Calculated properties

bulk ZrF4 (C2/c), etch reaction ZrF4(s) + H2(g) → ZrHF3(g) + HF(g) | r2SCAN+rVV10 | overall reaction energy per atom removed 4.84 eV
β-ZrF4(100), reaction Zr* + 4 F* + 4 CH4(g) → Zr vacancy + Zr(CH3)4(g) + 4 HF(g) at a top Zr atom (originally bonded to 6 F), 1.54 nm² cell | rev-vdW-DF2//r2SCAN+rVV10 (remark: r2SCAN+rVV10 missed its lab check on which materials etch) | overall reaction energy per atom removed 12.38 eV
Mo(110) with one atom added on the surface, reaction Mo* + Hacac(g) → Mo(acac)(g) + 0.5 H2(g) at the added Mo atom (originally bonded to 4 Mo), 1.75 nm² cell | r2SCAN+rVV10 (remark: not checked against measurements; another spin state is close in energy) | overall reaction energy per atom removed 3.81 eV
crystalline AlF3 (R-3c), etch reaction AlF3(s) + NH3(g) → AlF3(NH3)(g) | rev-vdW-DF2//r2SCAN+rVV10 (remark: only r2SCAN+rVV10 has a lab check's verdict) | overall reaction energy per atom removed 1.13 eV
crystalline NiCl2 (R-3m), etch reaction NiCl2(s) + PMe3(g) → NiCl2(PMe3)(g) | r2SCAN+rVV10 (remark: a structure isn't fully relaxed; another spin state is close in energy) | overall reaction energy per atom removed 0.89 eV
fluorinated α-Al2O3(0001), with 15.3 F per nm², reaction Al* + 3 F* + 2 C2H6(g) → Al vacancy + AlF(C2H5)2(g) + 2 HF(g) at a top Al atom (originally bonded to 3 O and 3 F), 1.37 nm² cell | r2SCAN+rVV10 (remark: this method missed its lab check on which materials etch) | overall reaction energy per atom removed 8.87 eV
fluorinated monoclinic HfO2(-111), with 18.3 F per nm², reaction Hf* + 4 F* + 4 HCOOH(g) → Hf vacancy + Hf(HCOO)4(g) + 4 HF(g) at a top Hf atom (originally bonded to already come out onto the surface, 6.3 Å from its site, and has 6 F), in a rebuilt form of the surface, 1.31 nm² cell | ωB97M-V//r2SCAN+rVV10 (remark: r2SCAN+rVV10 missed its lab check on which materials etch; the surface has many rebuilt forms, and lower ones may exist; the surface is metastable, as it has a lower form) | overall reaction energy per atom removed 3.43 eV
fluorinated wurtzite ZnO(10-10), with 11.9 F per nm², reaction Zn* + 2 F* + 2 Ga(NMe2)3(g) → Zn vacancy + Zn(NMe2)2(g) + 2 GaF(NMe2)2(g) at a top Zn atom (originally bonded to 4 F and 1 O), 1.34 nm² cell | HSE06-D3(BJ)//r2SCAN+rVV10 (remark: r2SCAN+rVV10 missed its lab check on which materials etch; the last uptake includes an O atom's return to its site; the surface is metastable, as it has a lower form) | overall reaction energy per atom removed 2.41 eV
crystalline ScF3 (Pm-3m), etch reaction ScF3(s) + Hacac(g) → ScF2(acac)(g) + HF(g) | ωB97M-V//r2SCAN+rVV10 (remark: only r2SCAN+rVV10 has a lab check's verdict) | overall reaction energy per atom removed 2.82 eV
NiF2 (110) surface, reaction Ni* + 2 F* + SiCl4(g) → Ni vacancy + NiFCl(g) + SiFCl3(g) at a top Ni atom (originally bonded to 5 F), 1.20 nm² cell | RPBE//r2SCAN+rVV10 (remark: r2SCAN+rVV10 missed its lab check on which materials etch) | overall reaction energy per atom removed 1.69 eV
CuCl2 (001) surface, reaction Cu* + 2 Cl* + Hacac(g) → Cu vacancy + CuCl(acac)(g) + HCl(g) at a top Cu atom (originally bonded to 4 Cl), 1.67 nm² cell | RPBE//r2SCAN+rVV10 (remark: r2SCAN+rVV10 missed its lab check on which materials etch; a lower magnetic state may exist; its electronic state is in doubt) | overall reaction energy per atom removed 1.13 eV
a-HfO2 with an areal fluorine density of 6.7×10¹⁴ cm⁻², reaction Hf* + 4 F* + 2 PMe3(g) → Hf vacancy + HfF4(PMe3)2(g) at a top Hf atom (originally bonded to 5 F and 1 O), 1.19 nm² cell | rev-vdW-DF2//r2SCAN+rVV10 (remark: not checked against measurements; one patch of a glass that a learned potential made; the surface is metastable, as it has a lower form) | overall reaction energy per atom removed 1.90 eV